First-principles data

r²SCAN predicts that C on Al's site next to Zr on Al's site in alpha-Al2O3 in R-3c (remark: C_Al–Zr_Al(0) has rearranged away from the named sites; C_Al–Zr_Al(-2) has rearranged away from the named sites; the host may rearrange around C_Al–Zr_Al(-2)) has a (0/-2) level relative to the valence band maximum of 4.92 eV.